{"compound": "F–H bond scission in adsorbed HF on Ru(0001) with a F precoverage of 9.8 × 10^14 cm⁻²", "system": "1.02 nm² cell", "method": "harmonic transition-state theory on optB88-vdW//rev-vdW-DF2", "remark": "the same calculation in rev-vdW-DF2 missed its lab check on clean surfaces' barriers; an adsorbed state may be short-lived; the barrier may be too high, as the path starts above the reactants' lowest state; the layer rearranges into a higher form than its reference, and a lower one may exist", "log10 of the forward rate coefficient in s⁻¹ at 200 °C": -2.6, "log10 of the forward rate coefficient in s⁻¹ at 300 °C": 0.2, "log10 of the forward rate coefficient in s⁻¹ at 400 °C": 2.2}